Calculated properties

| Formula | Space group | System | Method | Remark | Defect formation energy [eV] |
|---|---|---|---|---|---|
| monoclinic PtPd3Ni4Si8 | Pm | neutral Si-site vacancy (site 5 of 6), 32-atom cell, from the pure elements | HSE06 hybrid DFT | doubtful: it includes the strain energy of another functional's geometry | 1.31 |
| Ge6SSe4Te | P1 | neutral Ge vacancy (site 4 of 6), 24-atom cell, from the pure elements | r2SCAN meta-GGA | doubtful: it includes the strain energy of another functional's geometry | -0.08 |
| rhombohedral Hf2NiAl3 | R-3m | neutral Ni-site vacancy, 24-atom cell, from the pure elements | r2SCAN meta-GGA | - | 2.75 |
| orthorhombic ordered In0.5Ga0.5P0.75As0.25 | Amm2 | neutral interstitial O atom, 32-atom cell, from the pure elements | MACE-MPA-0 (machine-learned potential) | - | -1.51 |
| trigonal Ga2AlP3 | P3m1 | neutral Ga-on-P antisite defect (site 1 of 6), 36-atom cell, from the pure elements | PET-OMat-S (machine-learned potential) | - | 2.46 |
| orthorhombic BeCd2HgTe4 | Pmm2 | neutral Hg-on-Te antisite defect (next to 2 Cd and 2 Hg), 32-atom cell, from the pure elements | HSE06 hybrid DFT | doubtful: it includes the strain energy of another functional's geometry | 1.94 |
| tetragonal Sr2PtZn3Ge4 | P-4m2 | neutral Pt-on-Ge antisite defect (site 1 of 3), 30-atom cell, from the pure elements | r2SCAN+SOC | doubtful: it includes the strain energy of another functional's geometry | -0.79 |
| Nb2CuC MAX phase | - | neutral Nb-site vacancy, 32-atom cell, from the pure elements | PET-MAD-S 1.6 (machine-learned potential) | - | 3.58 |
| triclinic H2CuSeO5 | P-1 | neutral interstitial F atom, 36-atom cell, from the pure elements | SevenNet-0 (machine-learned potential) | - | -0.58 |
| tetragonal CaLa2Zn | P4/mmm | neutral native La interstitial, 32-atom cell, from the pure elements | r2SCAN meta-GGA | doubtful | 1.27 |
| tetragonal Fe14AlSi | P4/mmm | neutral Fe-site vacancy (site 1 of 5), 32-atom cell, from the pure elements | MACE-MPA-0 (machine-learned potential) | - | 2.26 |
| Sc4Sb3Se | Cmmm | neutral H interstitial, 32-atom cell, from the pure elements | MS0 | doubtful: it includes the strain energy of another functional's geometry | 0.45 |